Computed values

LDA (VWN) gives SnGeS4 [Pc] (remark: doubtful: it includes the strain energy of another functional's geometry) an energy of mixing from SnS2 and GeS2 in the Pna21 structure of -5.043 meV/atom.
HSE06 hybrid DFT gives Sn3GeS8 [P1] (remark: doubtful: it includes the strain energy of another functional's geometry) an energy of mixing from SnS2 and GeS2 in the Pna21 structure of -1.629 meV/atom.